Simulation summary

PBEsol on HSE06 geometries gives a Vac(C) center in 4H-SiC (P6₃mc) (4H polytype, charge -1, spin 1/2, on the quasi-cubic site of C, about Cs symmetry, nucleus: Si with 4 C at 1.88 to 1.90 Å, 3.11 Å from the atom with the most spin, mean of 2 alike) (remark: the isotropic part lacks core polarization) an isotropic ²⁹Si hyperfine parameter A_iso of -26.4 MHz and a b(²⁹Si) (A∥ = a + 2b) of -2.30 MHz. HSE06 hybrid DFT gives an Au(Si) center in beta-Si₃N₄ (P6₃/m) (charge -2, spin 1/2, about C1 symmetry, nucleus: Si with 4 N at 1.66 to 1.75 Å, 3.17 Å from the atom with the most spin) (remark: the isotropic part lacks core polarization) an isotropic ²⁹Si hyperfine parameter A_iso of 12.5 MHz and a b(²⁹Si) (A∥ = a + 2b) of -1.19 MHz. HSE06 hybrid DFT predicts that Y on Si's site in diamond cubic Si (Fd-3m) (charge 0, spin 1/2, about C1 symmetry, nucleus: Si with 4 Si at 2.35 to 2.36 Å, 5.33 Å from the atom with the most spin) (remark: sensitive to the k-mesh; the isotropic part lacks core polarization) has an isotropic ²⁹Si hyperfine parameter A_iso of -28.2 MHz and a b(²⁹Si) (A∥ = a + 2b) of -3.53 MHz. DD-PBE0 on HSE06 geometries predicts that a vacancy of O in HfSiO4 (I41/amd) (charge +1, spin 1/2, about Cs symmetry, nucleus: Si with 3 O at 1.61 Å, with the most spin) (remark: this charge is never the stable one; the isotropic part lacks core polarization) has an isotropic ²⁹Si hyperfine parameter A_iso of -519 MHz and a b(²⁹Si) (A∥ = a + 2b) of -42.0 MHz. DD-PBE0 on HSE06 geometries predicts that a B(Si) center in α-quartz SiO₂ (charge +1, spin 1, about C2 symmetry, nucleus: Si with 4 O at 1.60 to 1.66 Å, 3.55 Å from the atom with the most spin, mean of 2 alike) (remark: a lower, rearranged state exists; HSE06, which gave the structure, may spread the hole too far; the isotropic part lacks core polarization) has an isotropic ²⁹Si hyperfine parameter A_iso of 1.44 MHz and a b(²⁹Si) (A∥ = a + 2b) of -0.78 MHz. PBEsol on HSE06 geometries predicts that C on Si's site next to interstitial H in zinc-blende SiGe (F-43m) (an ordered alloy, charge 0, spin 1/2, about C3v symmetry, nucleus: Si with 4 Ge at 2.39 to 2.40 Å, 5.81 Å from the atom with the most spin, mean of 3 alike) (remark: the isotropic part lacks core polarization) has an isotropic ²⁹Si hyperfine parameter A_iso of -26.7 MHz and a b(²⁹Si) (A∥ = a + 2b) of -2.57 MHz. HSE06 hybrid DFT predicts that a C(N) center in orthorhombic N2 O1 Si2 (Cmc2₁) (charge 0, spin 1/2, about C1 symmetry, nucleus: Si with 1 O at 1.63 Å, 2 N at 1.72 to 1.73 Å and 1 C at 1.80 Å, 1.8 Å from the atom with the most spin, mean of 2 alike) (remark: the isotropic part lacks core polarization) has an isotropic ²⁹Si hyperfine parameter A_iso of 37.0 MHz and a b(²⁹Si) (A∥ = a + 2b) of -1.14 MHz.